With HISS+SOC, we obtain for the (11-20) surface plane of Co1 Ru1 Si2 Ta2 (No. 166) (slab thickness = 7.8 Å) (remark: doubtful: it includes the strain energy of another functional's geometry) an E_surf of 2.2 J m-2.
Calculations on WMoSTe3 (Pm) with HSE06+D3 yield an average volume per atom of 23 Å^3/atom.
With SG4, we obtain for a neutral Pd-on-Au antisite in Au1 Pd2 Rh1 Sc4 (No. 166) (32-atom host supercell, chemical potentials taken from the elemental phases) (remark: doubtful: it includes the strain energy of another functional's geometry) a formation enthalpy of -0.1 eV.
Calculations on a Si-on-B substitution in rubidium tetracyanoborate (RbBC4N4) (No. 88) (1/4 substitution) with GGA-PBEsol yield a substitution energy of 2.7 eV.
Calculations on a neutral native Sb interstitial in La2 Rh4 Sb3 Zr1 (No. 115) (30-atom host supercell, chemical potentials taken from the elemental phases) with r²SCAN yield a formation enthalpy of 2.8 eV.
Calculations on S substituting for Cl (6-fold site) in RbCl2 (I4/mmm) (1 in 20) with DD-r²SCANH (remark: doubtful) yield a calculated largest gap near E_F of 3.094 eV.
With LDA, we obtain for a neutral native Ca interstitial in portlandite (CaH2O2) (45-atom host supercell, chemical potentials taken from the elemental phases) a formation enthalpy of 1.6 eV.
With SevenNet-0 (machine-learned potential), we obtain for a neutral Au-on-Ag antisite in Au2AgCuIn2 (P-4m2) (24-atom cell, from the pure elements) (remark: doubtful: it relaxed to a cell whose proportions differ from the given one's by over 8%) a formation enthalpy of -0.2 eV.
Calculations on a Mo-on-Ta substitution in Ag1 Hf1 Ta1 (No. 129) (1/8 substitution) with r²SCAN yield an electronic density of states near the Fermi level (within about 0.4 eV) of 0.755 states/eV per atom.
With MGGAC, we obtain for the (110) surface plane of Al1 Cu1 Pt1 Zr1 (No. 216) (slab thickness = 8.9 Å) a work function Φ of 4.1 eV.
Calculations on Al substituting for V in HfVO4 (C2/m) (1 in 6) with HSE yield a calculated largest gap near E_F of 2.595 eV, a calculated energy gap between occupied and unoccupied states of 2.595 eV, a cell spin magnetic moment of 4 μB and a largest local spin magnetic moment μ_spin of 0.793 μB.
With HSE, we obtain for Nb1 Ta4 (No. 87) an electronic density of states near the Fermi level (within about 0.2 eV) of 1.093 states/eV per atom.